Calculated properties

DFT (PBEsol) predicts that diffusion of the interstitial H along the Σ19 (331)[1-10] symmetric tilt grain boundary in diamond-cubic Si (charge state of the defect: +1) (remark: not checked against measurements; no finite-size charge correction) has an activation energy for migration along [1-10] of 0.55 eV, an activation energy for migration along [11-6] of 0.75 eV and a lowest-direction migration energy relative to bulk of 0.24 eV.
r2SCAN meta-GGA gives a Si-site vacancy (VSi) in Pt₂Si (I4/mmm) (remark: this method missed its lab check on diffusion in compounds; a lower path may exist) a migration barrier in the basal plane of 3.05 eV, an activation energy for diffusion in the basal plane (formation + migration), stoichiometric crystal at 300 °C of 4.21 eV, a migration barrier along c of 3.95 eV and an activation energy for diffusion along c (formation + migration), stoichiometric crystal at 300 °C of 5.11 eV.
DFT (PBEsol) gives diffusion of the Si vacancy along the coincidence interface of tetragonal MoSi2(110) with bcc Ta(110) (3:7 interface supercell, azimuthal rotation 24.7°, misfit strain of 1.4% and -3.1% taken up by Ta) (remark: the same calculation in r2SCAN missed its lab check; an idealized interface) an activation energy for migration along [-111] of 0.80 eV, an Ea for in-plane migration perpendicular to [-111] of 0.80 eV, a lowest-direction migration energy relative to bulk of 0.21 eV and a migration barrier in the easiest direction minus the bulk's, plus the segregation energy of -0.35 eV.
RPBE gives diffusion of the W vacancy along the coincidence interface of tetragonal WSi2(110) with Ti-terminated TiN(111) (4:9 lattice match, 0.2° rotation, strains of 1.2% and 0.4% in TiN) (remark: the same calculation in r2SCAN missed its lab check; an idealized interface) an activation energy for migration along [-111] of 3.89 eV, an Ea for in-plane migration perpendicular to [-111] of 3.89 eV, a lowest-direction migration energy relative to bulk of -1.85 eV and a migration barrier in the easiest direction minus the bulk's, plus the segregation energy of -3.42 eV.
r2SCAN meta-GGA predicts that vacancy-mediated P diffusion on the N sublattice in GaN (path: the lowest for long-range travel, charge +1) (remark: a doubtful electronic state; not checked against measurements) has a diffusion energy barrier of 4.37 eV.
r2SCAN meta-GGA gives diffusion of the Si self-interstitial in bulk fluorite CoSi2 (remark: not checked against measurements; the defect's lowest form includes an antisite, and might come apart) an energy barrier for migration of 3.03 eV.
r2SCAN meta-GGA gives diffusion of the Si self-interstitial along the (113) twin boundary in C54 TiSi2 (with a the shortest axis and c the longest) (remark: not checked against measurements; may depend on the cell's width) an activation energy for migration along [1-10] of 0.65 eV, an Ea for in-plane migration perpendicular to [1-10] of 0.65 eV, a lowest-direction migration energy relative to bulk of 0.59 eV and a migration barrier in the easiest direction minus the bulk's, plus the segregation energy of -1.38 eV.
r2SCAN meta-GGA gives the Si adatom on Si-terminated MnP-type RhSi(001) (ideal cut, lowest-energy termination) (remark: this method missed its lab check on pure metals' adatoms; its lowest form is Si vacancy plus 2 × Si adatom; a lower form of the defect may exist; this ideal face wouldn't be stable in equilibrium) an Em (∥ [010]) of 0.97 eV and a saddle-point energy for migration along [010] relative to the path's lowest metastable state of 0.84 eV.
r2SCAN meta-GGA predicts that an isolated Al adatom on cubic L1_2 Al₃Zr(100) with mixed Al/Zr termination (bulk-terminated, minimum-surface-energy termination) (remark: this method missed its lab check on pure metals' adatoms) has a migration energy Em of 0.32 eV and an Arrhenius activation energy for diffusion (formation + migration), stoichiometric material at 300 °C of 1.43 eV.
r2SCAN meta-GGA predicts that Co migration by the vacancy mechanism in TiC (Fm-3m) (on C's site, paired with a vacancy of C) (remark: not checked against measurements; a lower path may be missing; activation energies built on it missed their lab check) has a migration energy for three-dimensional diffusion of 2.41 eV and a highest saddle-point energy for solute jumps, relative to the most stable solute–vacancy pair of 0.37 eV.
DFT (PBEsol) predicts that a Cu-site vacancy (VCu) in CuAl₂ (I4/mcm) (remark: the same calculation in r2SCAN missed its lab check on diffusion in compounds) has a migration barrier in the basal plane of 1.42 eV, an activation energy for diffusion in the basal plane (formation + migration), stoichiometric crystal at 300 °C of 2.25 eV, a migration barrier along c of 0.82 eV and an activation energy for diffusion along c (formation + migration), stoichiometric crystal at 300 °C of 1.65 eV.
r2SCAN meta-GGA predicts that a Si interstitial (Siᵢ) in Pd₂Si (P-62m) (remark: this method missed its lab check on diffusion in compounds; the crystal distorts easily, so it may depend on the cell) has a migration barrier along c of 0.00 eV and an activation energy for diffusion along c (formation + migration), stoichiometric crystal at 300 °C of 0.55 eV.
optB86b-vdW on r²SCAN geometries predicts that Si migration by the vacancy mechanism in TiAlN2 (I41/amd) (an ordered alloy, on N's site, paired with a vacancy of N) (remark: not checked against measurements; activation energies built on it missed their lab check) has a migration energy for three-dimensional diffusion of 3.25 eV and a highest saddle-point energy for solute jumps, relative to the most stable solute–vacancy pair of 1.18 eV.
DFT (PBEsol) predicts that the Si vacancy on Si/W-terminated W5Si3-type W5Si3(101) (ideal bulk termination) (remark: the same calculation in r2SCAN missed its lab check on pure metals' adatoms; its lowest form is W vacancy plus W on Si's site; another, rearranged cut of this plane is lower; this ideal face wouldn't be stable in equilibrium) has an Em (∥ [-1-11]) of 1.86 eV, a sum of formation and migration energies for diffusion along [-1-11], stoichiometric composition at 300 °C of 3.77 eV, an energy of the saddle point for diffusion in the [-1-11] direction with respect to the unreconstructed defect of 1.77 eV, an Em (⊥ [-1-11]) of 2.11 eV, a Q⊥ (E_f + Em) for diffusion perpendicular to [-1-11], stoichiometric crystal at 300 °C of 4.02 eV and a migration energy perpendicular to [-1-11] referenced to the lowest metastable state on the path of 2.02 eV.
RPBE gives vacancy-mediated W diffusion on the Nb sublattice in Nb (path: the lowest for long-range travel) (remark: an unconfirmed saddle) a diffusion energy barrier of 1.29 eV.
HSE06 hybrid DFT gives Sn hopping between interstitial positions in baddeleyite-type HfO₂ (path: the lowest for long-range travel within one plane, charge +4) (remark: not checked against measurements) a diffusion energy barrier of 2.46 eV.
HSE06 hybrid DFT predicts that vacancy-mediated Al diffusion on the Mg sublattice in MgO (path: the lowest for long-range travel, charge -1) (remark: not checked against measurements) has a diffusion energy barrier of 2.24 eV.
RPBE on r²SCAN geometries gives Cu migration by the vacancy mechanism in Cu (Fm-3m) (self-diffusion) (remark: not checked against measurements) a migration energy for three-dimensional diffusion of 0.67 eV.
RPBE on r²SCAN geometries predicts that Mo migration by the vacancy mechanism in Mo (Im-3m) (self-diffusion) (remark: not checked against measurements) has a migration energy for three-dimensional diffusion of 1.19 eV.
HSE06 hybrid DFT gives Cu hopping between interstitial positions in α-Al₂O₃ (path: the lowest for long-range travel, charge +2) (remark: not checked against measurements) a diffusion energy barrier of 2.11 eV and a ΔVm (> 0 if the migration barrier rises under compression) of 4.8 Å^3.
PBEsol on r²SCAN geometries predicts that W diffusing by the vacancy mechanism in Ti₅Si₃ (P6₃/mcm) (on the Ti sublattice, in a pair with one Ti vacancy) (remark: not checked against measurements; activation energies built on it missed their lab check) has an Em along [001] of 3.11 eV, an upper bound on the migration barrier for three-dimensional diffusion of 4.38 eV and a highest saddle-point energy for solute jumps, relative to the most stable solute–vacancy pair of 2.90 eV.
HSE06 hybrid DFT gives W hopping between interstitial positions in Ge (path: the lowest for long-range travel, charge 0) (remark: a change of spin could lower the barrier) a diffusion energy barrier of 0.65 eV.
HSE06 hybrid DFT predicts that B migration by the interstitial mechanism in rutile SnO2 (P42/mnm) (path: the lowest for long-range travel along one line, charge +3) (remark: not checked against measurements) has a diffusion energy barrier of 1.01 eV, a ΔVm (> 0 if the migration barrier rises under compression) of 1.6 Å^3, a biaxial strain sensitivity of the activation energy for migration, (001) plane, tension positive of -77 meV/%, a lowest (signed) strain coefficient of the migration energy among orientations, under uniaxial tension along [100] of -54 meV/% and a maximum strain derivative of the migration barrier over orientations, uniaxial stress along [100] (tensile strain positive) of 22 meV/%.
optB86b-vdW on r²SCAN geometries gives Ru diffusing by the vacancy mechanism in W (Im-3m) (on the W sublattice, in a pair with one W vacancy) (remark: not checked against measurements) a migration energy for three-dimensional diffusion of 1.64 eV, a highest saddle-point energy for solute jumps, relative to the most stable solute–vacancy pair of 1.17 eV and an impurity–vacancy binding energy (positive if attractive) of 0.49 eV.
DFT (PBEsol) gives Cr hopping between interstitial positions in HfZrO₄ (Pc) (an ordered alloy, path: the lowest for long-range travel along one line, charge 0) (remark: a change of spin could lower the barrier; not checked against measurements) a diffusion energy barrier of 2.82 eV.
optB86b-vdW on r²SCAN geometries gives Li diffusing by the vacancy mechanism in NiAl (Pm-3m) (on the Al sublattice, in a pair with one Al vacancy) (remark: not checked against measurements; an upper bound; activation energies built on it missed their lab check) a migration energy for three-dimensional diffusion of 1.91 eV and a highest saddle-point energy for solute jumps, relative to the most stable solute–vacancy pair of 1.54 eV.
HSE06 hybrid DFT gives vacancy-mediated Ga diffusion on the C sublattice in C (Fd-3m) (path: the lowest for long-range travel, charge -2) (remark: depends on the cell's size) a diffusion energy barrier of 8.59 eV.
DFT (PBEsol) gives Mn migration by the interstitial mechanism in anatase TiO2 (I41/amd) (path: the lowest for long-range travel, charge +3) (remark: not checked against measurements) a diffusion energy barrier of 0.83 eV and a ΔVm (> 0 if the migration barrier rises under compression) of 1.6 Å^3.
r2SCAN meta-GGA gives N hopping between interstitial positions in InGaZnO₄ (P2/m) (with its cations ordered, path: the lowest for long-range travel along one line, charge -1) (remark: not checked against measurements) a diffusion energy barrier of 1.16 eV.
RPBE predicts that the silicon vacancy on the (001)-oriented surface of C49-structured HfSi₂ terminated by both Hf and Si atoms (ideal bulk termination) (remark: the same calculation in r2SCAN missed its lab check on pure metals' adatoms; this ideal face wouldn't be stable in equilibrium) has an Em (∥ [100]) of 0.93 eV, a sum of formation and migration energies for diffusion along [100], stoichiometric composition at 300 °C of 1.84 eV, a saddle-point energy for migration along [100] relative to the path's lowest metastable state of 0.58 eV, an Em (⊥ [100]) of 2.00 eV and a Q⊥ (E_f + Em) for diffusion perpendicular to [100], stoichiometric crystal at 300 °C of 2.91 eV.
RPBE gives diffusion of the interstitial H in bulk CsCl-type RhAl (remark: not checked against measurements) an energy barrier for migration of 0.34 eV.
DFT (PBEsol) gives Ti_ad on Si/Ti-terminated TiSi(010) (FeB prototype) (ideal bulk termination) (remark: the same calculation in r2SCAN missed its lab check on pure metals' adatoms; its lowest form is Ti on Si's site plus Si adatom; uses lower magnetic states in which it wasn't relaxed; this ideal face wouldn't be stable in equilibrium) an Em (⊥ [001]) of 1.49 eV, a Q⊥ (E_f + Em) for diffusion perpendicular to [001], stoichiometric crystal at 300 °C of 2.44 eV and a relative saddle energy (path ⊥ [001], unreconstructed defect taken as zero) of 0.79 eV.